We ran HSE06 on a (110)-oriented surface of Al5Ni2PtCo2 (space group P4/mmm, #123) (8.0-Å-thick slab) and found that its electronic DOS in a window of about ±0.2 eV centered on the Fermi energy is 0.220 states/eV per atom. We ran r2SCAN on a (010) film of Co2FeB (thickness ~10 Å, Pd replacing the outermost Co atoms) and found that its electronic DOS in a window of about ±0.2 eV centered on the Fermi energy is 0.539 states/eV per atom, its degree of spin polarisation around EF is -55.83 % and its maximum local spin moment is 2.832 μ_B. We ran HISS on ZrVSe4 (space group P2/m) and found that its electronic DOS in a window of about ±0.2 eV centered on the Fermi energy is 0.316 states/eV per atom, its degree of spin polarisation around EF is 43.25 % and its maximum local spin moment is 1.899 μ_B. We ran PBEsol+SOC on the (100) surface of CePd2Si2 (space group I4/mmm) (6.2 Å film) and found that its electronic DOS in a window of about ±0.2 eV centered on the Fermi energy is 2.012 states/eV per atom, its maximum local spin moment is 0.756 μ_B and its largest orbital moment magnitude on any atom is 0.857 μ_B. We ran r2SCAN+rVV10 on ScNiCu (space group Cmcm) and found that its electronic DOS in a window of about ±0.2 eV centered on the Fermi energy is 0.664 states/eV per atom. We ran HISS on BiYLa (space group P4/nmm, #129) and found that its electronic DOS in a window of about ±0.2 eV centered on the Fermi energy is 0.602 states/eV per atom. We ran HSE06 on NiPd2Te4 (space group C2/m, #12) and found that its electronic DOS in a window of about ±0.2 eV centered on the Fermi energy is 0.421 states/eV per atom. We ran vdW-DF2 on a (001)-oriented surface of NiTi3 (space group Cmcm, #63) (4.1-Å-thick slab) and found that its electronic DOS in a window of about ±0.2 eV centered on the Fermi energy is 1.535 states/eV per atom. When a (001)-oriented surface of CrMo8W2 (space group C2/m, #12) (13.4-Å-thick slab) is calculated with r2SCAN+rVV10, the electronic DOS in a window of about ±0.2 eV centered on the Fermi energy is 0.747 states/eV per atom. When a (0001)-oriented surface of Ru3V (space group P63/mmc, #194) (4.2-Å-thick slab) is calculated with r2SCAN+SOC, the electronic DOS in a window of about ±0.2 eV centered on the Fermi energy is 1.228 states/eV per atom. We ran r2SCAN on a (001) film of ScNiAl2 (about 13 Å thick, with Sn for the outermost Al) (remark: doubtful: the average over energy may be far from the value at the Fermi level itself, and can even change the other way) and found that its electronic DOS in a window of about ±0.2 eV centered on the Fermi energy is 0.693 states/eV per atom. We ran HISS on a (101)-oriented surface of Al3CoRh2 (space group P4/mmm, #123) (11.1-Å-thick slab) and found that its electronic DOS in a window of about ±0.2 eV centered on the Fermi energy is 0.217 states/eV per atom, its degree of spin polarisation around EF is -1.61 % and its maximum local spin moment is 1.507 μ_B. We ran r2SCAN+SOC on ScRh2Si (space group I4/mmm) and found that its electronic DOS in a window of about ±0.2 eV centered on the Fermi energy is 0.277 states/eV per atom and its mean Fermi velocity ⟨vF⟩ is 6.592 10⁵ m/s. When a (110)-oriented surface of L21 Ru2TiSi (10.5-Å-thick slab) is calculated with r2SCAN, the electronic DOS in a window of about ±0.2 eV centered on the Fermi energy is 0.390 states/eV per atom. When the (11-20) surface of LaSc2NO2 (space group P-3m1) (8.0 Å film) is calculated with HSE06, the electronic DOS in a window of about ±0.2 eV centered on the Fermi energy is 0.233 states/eV per atom. When Sc3Ru2Co (space group Cmmm) is calculated with r2SCAN, the electronic DOS in a window of about ±0.2 eV centered on the Fermi energy is 0.618 states/eV per atom.